At the DFT-LDA level, the point defect Ga<sub>Hf</sub> in rock-salt hafnium(III) nitride (Fm-3m, cubic) (1 in every 16 substituted) (remark: doubtful: it includes the strain energy of another functional's geometry) shows a ΔE<sub>sub</sub> of 4.51 eV. According to WC, Sb substituting for Te (8-fold site) in Tl4PbTe3 (I4/mcm) (1 in 12) (remark: doubtful) has a ΔE<sub>sub</sub> of 1.11 eV. According to r²SCAN, the point defect Zn<sub>In</sub> (6-fold site) in tetragonal In<sub>3</sub>S<sub>4</sub> (I4<sub>1</sub>/amd, tetragonal) (1 in every 12 substituted) has a ΔE<sub>sub</sub> of -0.62 eV. At the r2SCAN+SOC level, the point defect As<sub>Ge</sub> (next to 4 Ir and 2 Pt) in monoclinic Ir<sub>3</sub>PtGe<sub>4</sub> (Pm, monoclinic) (1 in every 16 substituted) (remark: doubtful: it includes the strain energy of another functional's geometry) shows a ΔE<sub>sub</sub> of 0.10 eV.